Computed values

When the reaction Si2H6* → SiH3SiH2* + H* on Mo(110) precovered with 7.1 F per nm² (1.12 nm² cell) is calculated with harmonic transition-state theory on rev-vdW-DF2 (remark: this method missed its lab check on clean surfaces' barriers; the layer rearranges into a higher form than its reference, and a lower one may exist; an adsorbate has partly split; the barrier may be far too high, as the path may not begin at the reactant's lowest pose), the log10 of the backward rate constant in s⁻¹ (300 °C, per site at unit coverages) is 0.5.